According to LDA, ZrGeSi4N8 (Pm) (remark: doubtful: it includes the strain energy of another functional's geometry) has an excess enthalpy over a mechanical mixture of P21/m GeSi2N4 and P21/m ZrSi2N4 of 36.16 meV per atom.